| crystal | space group | case | theory | remark | result |
|---|---|---|---|---|---|
| alpha-Ga2O3 | R-3c | Cu on Ga's site | DFT-r2SCAN | - | distance from the Cu atom to its nearest neighbour, O (charge -2) 1.94 Å; displacement of the Cu atom from the lattice site (charge -2) 0.58 Å |
| bixbyite indium(III) oxide | - | Cu interstitial | DFT-HSE06 | - | distance from the Cu atom to its nearest neighbour, O (charge +3) 2.03 Å; distance from the Cu atom to its nearest neighbour, O (charge +2) 2.04 Å; distance from the Cu atom to its nearest neighbour, O (charge +1) 1.91 Å |
| MgO | Fm-3m | interstitial Cu | DFT-HSE06 | - | distance from the Cu atom to its nearest neighbour, O (charge +2) 1.79 Å; distance from the Cu atom to its nearest neighbour, O (charge +1) 1.94 Å; distance from the Cu atom to its nearest neighbour, O (charge 0) 2.00 Å |
| polar orthorhombic hafnia | Pca2₁ | Cu interstitial | DFT-HSE06 | this charge state isn't settled | distance from the Cu atom to its nearest neighbour, O (charge -3) 2.00 Å |
| anatase TiO2 | I41/amd | Cu on Ti's site | DD-RSH-CAM | this charge state isn't settled | distance from the Cu atom to its nearest neighbour, O (charge +3) 1.86 Å; displacement of the Cu atom from the lattice site (charge +3) 0.69 Å; distance from the Cu atom to its nearest neighbour, O (charge +2) 1.93 Å; displacement of the Cu atom from the lattice site (charge +2) 0.60 Å; distance from the Cu atom to its nearest neighbour, O (charge +1) 1.91 Å; displacement of the Cu atom from the lattice site (charge +1) 0.58 Å |
| cubic yttria | Ia3̄ | Cu interstitial | DD-RSH-CAM | this charge state isn't settled | distance from the Cu atom to its nearest neighbour, O (charge -3) 2.06 Å |
| Si2ON2 | Cmc21 | Cu on Si's site | DFT-r2SCAN | - | distance from the Cu atom to its nearest neighbour, O (charge +1) 1.79 Å; displacement of the Cu atom from the lattice site (charge +1) 0.13 Å; distance from the Cu atom to its nearest neighbour, O (charge -1) 1.83 Å; displacement of the Cu atom from the lattice site (charge -1) 0.18 Å; distance from the Cu atom to its nearest neighbour, O (charge -2) 1.85 Å; displacement of the Cu atom from the lattice site (charge -2) 0.22 Å |
| tetragonal perovskite BTO | - | substitutional Cu on the Ti site | DD-RSH-CAM | the perfect host is probably unstable at 0 K | distance from the Cu atom to its nearest neighbour, O (charge -1) 2.07 Å; displacement of the Cu atom from the lattice site (charge -1) 0.16 Å; distance from the Cu atom to its nearest neighbour, O (charge -2) 2.06 Å; displacement of the Cu atom from the lattice site (charge -2) 0.09 Å; distance from the Cu atom to its nearest neighbour, O (charge -3) 2.16 Å; displacement of the Cu atom from the lattice site (charge -3) 0.04 Å |